Task: estimate the HSE06 + SOC result for electron carriers in S2Sb in C2/m.
Answer: peak τ-scaled power factor σS²/τ at 300 K 12 ×10¹⁰ W/(m K² s), peak τ-scaled power factor σS²/τ at 600 K 39 ×10¹⁰ W/(m K² s) and peak τ-scaled power factor σS²/τ at 900 K 65 ×10¹⁰ W/(m K² s)

Task: estimate the HSE06 + SOC result for positive charge carriers (holes) in Ca4Se5Sn in C2/m.
Answer: peak τ-scaled power factor σS²/τ at 300 K 8.0 ×10¹⁰ W/(m K² s), peak τ-scaled power factor σS²/τ at 600 K 16 ×10¹⁰ W/(m K² s) and peak τ-scaled power factor σS²/τ at 900 K 18 ×10¹⁰ W/(m K² s)

Q: What does HSE06 + SOC give for electrons in CuBe2GaTe4 in I-42m?
A: The maximum power factor per unit relaxation time (PF/τ) for Seebeck magnitudes ≥ 100 μV/K at 300 K is 2.3 ×10¹⁰ W/(m K² s), the maximum power factor per unit relaxation time (PF/τ) for Seebeck magnitudes ≥ 100 μV/K at 600 K is 6.2 ×10¹⁰ W/(m K² s) and the maximum power factor per unit relaxation time (PF/τ) for Seebeck magnitudes ≥ 100 μV/K at 900 K is 21 ×10¹⁰ W/(m K² s).

Q: What does HSE06 + SOC give for electron carriers in Cs3F7Ge in P4/mbm?
A: The peak τ-scaled power factor σS²/τ at 300 K is 3.0 ×10¹⁰ W/(m K² s), the peak τ-scaled power factor σS²/τ at 600 K is 8.1 ×10¹⁰ W/(m K² s) and the peak τ-scaled power factor σS²/τ at 900 K is 14 ×10¹⁰ W/(m K² s).